Simulation summary

a Si dangling bond (backed by one Ge, one O and one Si) near the interface of SiO2 on Si0.5Ge0.5(001) strained to Si (0.7 Å into the Si0.5Ge0.5 from interface 2, total charge 0, reaction: Si• + HF → Si-F + H) was studied in LC-ωPBE (remark: one path at one site in one model; the released atom ends up bonded, not free; an end point may not be fully relaxed; the path dips below its end; not checked against measurements), where its final-state energy on the reaction path, measured from the unreacted neutral dangling bond and isolated HF equals -0.37 eV.
near-interface Si dangling bond (back bonds: 2 Si, 1 O) in Al2O3 on Si(001) (0.6 Å into the Si from interface 2, the lower (001) face of Si against Al2O3, total charge 0, reaction: Si• + HF → Si-F + H) was studied in HISS (remark: one path at one site in one model; the released atom ends up bonded, not free; an end point may not be fully relaxed; not checked against measurements), where its final-state energy on the reaction path, measured from the unreacted neutral dangling bond and isolated HF equals -0.82 eV.